Within M08-HX, BaSrHfS4 (Cmmm) (+0.5% biaxial strain in the (001) plane) is found to have a calculated bandgap energy of 3.97 eV.

C4H16Cl6N2Pt (Immm) (-0.8% uniaxial strain along [100]) was studied in B3LYP, where its calculated bandgap energy equals 3.93 eV.

When Cu2ZnGeSe4 (phase not stated) at ambient pressure is measured, the band gap is 1.63 eV (direct). Within PBEsol, stannite Cu2ZnGeSe4 (I-42m) (at 0.5 GPa) is found to have a calculated bandgap energy of 0.00 eV.

CrSeS (P3m1, #156) (using the VSeS cell parameters) was studied in r2SCAN+rVV10+SOC, where its calculated bandgap energy equals 0.00 eV.

Cd3PbS3Se (P4/mmm) was studied in LDA, where its calculated bandgap energy equals 0.00 eV.

Experimentally, unstrained TiSi2 (ε) has a band gap of 0 eV (metallic, no gap). C40 TiSi2 (P6222) (-1% biaxial strain in the (10-10) plane) was studied in PBEsol, where its calculated bandgap energy equals 0.00 eV.

MnFe4Co3 (Pmm2) was studied in HSEsol (remark: doubtful: it relaxed to a cell whose proportions differ from the given one's by over 8%), where its calculated bandgap energy equals 0.00 eV.

InTe2 (P-3m1, #164) was studied in HISS, where its calculated bandgap energy equals 0.00 eV.

Within HSE06, Ni6Pt2FeMn3 (Pmm2, #25) is found to have a calculated bandgap energy of 0.00 eV.

Within PBEsol, Pt6NiFe (I4/mmm, #139) is found to have a calculated bandgap energy of 0.00 eV.

CuAlSiTe4 (I-4) was studied in DD-RSH-CAM, where its calculated bandgap energy equals 1.80 eV.

Cr2ScGe2 (I4/mmm, #139) (biaxially strained by -0.5% in the (001) plane) was studied in HSE06, where its calculated bandgap energy equals 0.00 eV.

Within PBEsol, InLaOSe2 (P4/nmm, #129) is found to have a calculated bandgap energy of 0.77 eV.

Al4Hf2Y (I4/mmm, #139) was studied in HSE06, where its calculated bandgap energy equals 0.00 eV.

LaLuAl2O6 (P4/mmm) (at 6 GPa) was studied in HSE06, where its calculated bandgap energy equals 4.74 eV.

ZnHg2Mg3Te6 (Cm, #8) (using the Cd3Hg2ZnTe6 cell parameters) was studied in LDA, where its calculated bandgap energy equals 0.81 eV.

Within PBE0, ScGaAl2O6 (P-3m1) is found to have a calculated bandgap energy of 5.94 eV.

Hf4AuGeC2 (P-6m2) (-1.5% biaxial strain in the (0001) plane) was studied in HSE06, where its calculated bandgap energy equals 0.00 eV.

Within HSE06, Sc6S2OSe6 (Imm2, #44) is found to have a calculated bandgap energy of 3.35 eV.

Within N12, C2H4S2 (Pna21) (at 1.5 GPa) is found to have a calculated bandgap energy of 2.02 eV.

Within HSE06, Al3Sc2In2N7 (I4/mmm) (+1.5% biaxial strain in the (001) plane, other dimensions held) is found to have a calculated bandgap energy of 1.80 eV.

SnHg5Se5Te (Pmm2, #25) was studied in PBEsol, where its calculated bandgap energy equals 0.00 eV.

GaFeMo (Imm2, #44) (parallel spin alignment) was studied in HSE06 (remark: doubtful: it relaxed to a cell whose proportions differ from the given one's by over 8%), where its calculated bandgap energy equals 0.00 eV.

Pt3Ge (I4/mcm, #140) (at a pressure of 9 GPa) was studied in HSE06, where its calculated bandgap energy equals 0.00 eV.

Within HSE06+D3, CH4N2Se (Pmc2_1, #26) (using the CH4N2S cell parameters) (remark: doubtful: a control may not isolate what it is meant to, or may not be quite as described) is found to have a calculated bandgap energy of 4.03 eV.

Within HSE06, Pb5S2SeTe2 (I4mm) (at 1.5 GPa) is found to have a calculated bandgap energy of 0.73 eV.

C2N2Te3 (Pnma, #62) was studied in HSEsol, where its calculated bandgap energy equals 2.24 eV.

PtPd2CoTe6 (R-3, #148) (at a pressure of 1 GPa) was studied in r2SCAN+rVV10, where its calculated bandgap energy equals 0.00 eV.

Rb2NaSbO4 (I-4) was studied in LDA, where its calculated bandgap energy equals 2.53 eV.

Sn5C4Si3 (P3m1) was studied in PBEsol, where its calculated bandgap energy equals 0.00 eV.

Within r2SCAN+SOC, TaZr2Ge6 (C222, #21) is found to have a calculated bandgap energy of 0.00 eV.

MgTlSbBr6 (P312, #149) (at a pressure of 1 GPa) was studied in v2-sregTM, where its calculated bandgap energy equals 2.71 eV.